Computed values

C$_{4}$H$_{14}$N$_{2}$O$_{7}$S$_{2}$Zn [P-1, No. 2]; r2SCAN+rVV10; ratio of bulk modulus to shear modulus 1.98; longitudinal sound velocity v$_{L}$ 4.35 km/s; transverse sound velocity 2.39 km/s; v$_{m}$ 2.66 km/s; Debye temperature T$_{D}$ 387 K; minimum lattice thermal conductivity 1.2 W m-1 K-1
Ta$_{5}$Cr$_{4}$Fe [P4/mmm, No. 123]; DFT-r2SCAN (remark: metallic, and in good metals electrons carry most of the heat); ratio of bulk modulus to shear modulus 2.33; longitudinal sound velocity v$_{L}$ 5.01 km/s; transverse sound velocity 2.62 km/s; v$_{m}$ 2.93 km/s; Debye temperature T$_{D}$ 356 K; minimum lattice thermal conductivity 0.95 W m-1 K-1
Ni$_{2}$RhPt$_{3}$ [P4/mmm, No. 123]; DFT-r2SCAN (remark: metallic, and in good metals electrons carry most of the heat); ratio of bulk modulus to shear modulus 2.21; longitudinal sound velocity v$_{L}$ 4.88 km/s; transverse sound velocity 2.59 km/s; v$_{m}$ 2.90 km/s; Debye temperature T$_{D}$ 361 K; minimum lattice thermal conductivity 0.98 W m-1 K-1
TiV8W3 [P3m1]; DFT-r2SCAN (remark: metallic, and in good metals electrons carry most of the heat); ratio of bulk modulus to shear modulus 2.65; longitudinal sound velocity v$_{L}$ 5.87 km/s; transverse sound velocity 2.94 km/s; v$_{m}$ 3.30 km/s; Debye temperature T$_{D}$ 406 K; minimum lattice thermal conductivity 1.1 W m-1 K-1